CuAg5 in Cmmm, -3% biaxial strain in the (001) plane; SevenNet-l3i5 (machine-learned potential); volume 16.8 Å³/atom